First-principles data

MACE-MPA-0 (machine-learned potential) gives NbW<sub>2</sub>S<sub>3</sub>TeSe<sub>2</sub> (Cm) (remark: doubtful: it includes the strain energy of another functional's geometry) a mixing enthalpy with respect to Cm NbW<sub>2</sub>S<sub>3</sub>Te<sub>3</sub> and Cm NbW<sub>2</sub>S<sub>3</sub>Se<sub>3</sub> of 2.100 meV/atom.

HISS predicts that a neutral Ge-on-Rh antisite in CaRhGe<sub>2</sub> (C2/m) (32-atom simulation cell) has a density of states N(E) averaged over approximately E<sub>F</sub> ± 0.4 eV of 0.290 states/eV per atom.

PET-MAD-S 1.6 (machine-learned potential) gives TiNbCAs (P-3m1) a compression modulus of 168 GPa.

HSEsol gives a neutral vacancy on the N sublattice (next to 4 Sc and 2 Ti) in Sc<sub>5</sub>Ti<sub>3</sub>N<sub>8</sub> (R-3m) (32-atom simulation cell) a density of states N(E) averaged over approximately E<sub>F</sub> ± 0.4 eV of 0.226 states/eV per atom.

HSE06 gives RhPt<sub>2</sub>Ga<sub>2</sub> (P-3m1) a density of states N(E) averaged over approximately E<sub>F</sub> ± 0.4 eV of 0.171 states/eV per atom.

PBEsol predicts that CuIn (I4/m) has a density of states N(E) averaged over approximately E<sub>F</sub> ± 0.2 eV of 0.367 states/eV per atom.

AM05 gives a Re substitutional in gray tin (elemental tin) (1 out of 32) (remark: doubtful) a density of states N(E) averaged over approximately E<sub>F</sub> ± 0.4 eV of 0.261 states/eV per atom.

r²SCAN predicts that YUBi<sub>2</sub> (P4/mmm) has a total magnetic moment per atom of 0.73 μ_B/atom.

HSE06 predicts that a Sb dopant on a Sn site in ordered Sn<sub>0.125</sub>Ge<sub>0.625</sub>Si<sub>0.25</sub> (Pmm2) (1 out of 4) has a substitution energy of 0.87 eV.

LDA predicts that AuCu<sub>3</sub>In (Imma) has a density of states N(E) averaged over approximately E<sub>F</sub> ± 0.2 eV of 0.287 states/eV per atom.

PBEsol gives a LaAu<sub>2</sub>ZnAl(100) slab (I-4m2) (8.4-Å-thick slab) a density of states N(E) averaged over approximately E<sub>F</sub> ± 0.2 eV of 0.708 states/eV per atom.

MACE-MPA-0 (machine-learned potential) predicts that a neutral La vacancy in La2Y3ScTe6 (P-1) (36-atom cell, from the pure elements) has an E<sub>f</sub> of 0.95 eV.

r²SCAN gives a Ni dopant on an Al site (site 1 of 3) in AgAl<sub>5</sub> (P-3m1) (1 out of 20) a substitution energy of -0.81 eV.

r²SCAN gives a Mg<sub>2</sub>Au<sub>3</sub>Bi(101) slab (P4/mmm) (6.3-Å-thick slab) an E<sub>surf</sub> of 0.89 J m-2.

PBEsol+SOC gives LiFeO<sub>3</sub> (R-3) a maximum site-projected spin moment of 2.117 μB and a magnitude of the largest atomic orbital magnetic moment of 0.002 μB.

MS-PBEl predicts that alpha-TiCr<sub>2</sub> has a density of states N(E) averaged over approximately E<sub>F</sub> ± 0.4 eV of 0.641 states/eV per atom.

HSE06 predicts that a neutral vacancy on the Te sublattice (site 1 of 2) in La<sub>6</sub>GeP<sub>2</sub>Te<sub>3</sub> (P-1) (36-atom simulation cell) has a density of states N(E) averaged over approximately E<sub>F</sub> ± 0.4 eV of 0.385 states/eV per atom.

BEEF-vdW predicts that the (100) surface of VCo3Ni4 (I4/mmm) (8.6 Å film) (remark: doubtful: it includes the strain energy of another functional's geometry) has an E<sub>surf</sub> of 2.46 J m-2.

AM05 gives an Ag dopant on a Ru site in Ta<sub>2</sub>RuCo<sub>5</sub> (Cmmm) (1 out of 4) (remark: doubtful: it includes the strain energy of another functional's geometry) a substitution energy of 1.19 eV.

r²SCAN predicts that a W dopant on a Ta site in TaIrSi (Pnma) (1 out of 8) has a substitution energy of 1.49 eV.

SevenNet-l3i5 (machine-learned potential) predicts that a neutral interstitial Li atom in MgCuSb (Cmc2<sub>1</sub>) (vs. pure elements, 24 atoms/cell) has an E<sub>f</sub> of -0.24 eV.

HSE06 gives Ta<sub>4</sub>NbMo<sub>2</sub> (Cmmm) a V/N of 17.7 Å^3/atom.

PBEsol gives Cs<sub>2</sub>V<sub>5</sub>O<sub>13</sub> (I4mm) (remark: doubtful: the moment doesn't fit the electron count, so bands are partly filled on this k-mesh) a maximum site-projected spin moment of 0.352 μB.

optB88-vdW predicts that an ordered Hf<sub>0.6</sub>Ti<sub>0.4</sub>C(010) slab (Immm) (9.0-Å-thick slab) has a work function Φ of 4.39 eV.

PET-OMat-S (machine-learned potential) predicts that neutral interstitial Si in cubic barium silicide (24-atom host supercell, Si-rich regime) has an E<sub>f</sub> of 1.88 eV.

HSE12 gives InTiF<sub>5</sub> (Imm2) (remark: doubtful) a conduction-band effective mass of 3.14 m₀.

r²SCAN predicts that a Cs<sub>4</sub>RhO<sub>4</sub>(100) slab (I4/m) (8.6-Å-thick slab) (remark: not the ground state) has a total magnetic moment per atom of 0.33 μ_B/atom.

MS0 predicts that a CsHg<sub>2</sub>GaSe<sub>4</sub>(100) slab (I222) (13.3-Å-thick slab) has an electron affinity χ of 3.35 eV.

PET-OMat-S (machine-learned potential) predicts that a EuCd<sub>2</sub>Sb<sub>2</sub>(0001) slab (P-3m1) (14.9-Å-thick slab) has an E<sub>surf</sub> of 0.31 J m-2.

PBEsol predicts that CoAu5Sn2 (Pm) has a V/N of 18.4 Å^3/atom.

PET-OMat-S (machine-learned potential) gives the (100) surface of Zr6MoAg (C2/m) (7.0 Å film) an E<sub>surf</sub> of 1.45 J m-2.

r²SCAN predicts that LaAc (P4/mmm) has a density of 7.355 g/cm3, a nearest-neighbor distance averaged over all atoms of 3.861 Å, a mean bond length at the Ac site for 12-fold coordination of 3.881 Å and a mean bond length at the La site for 12-fold coordination of 3.881 Å.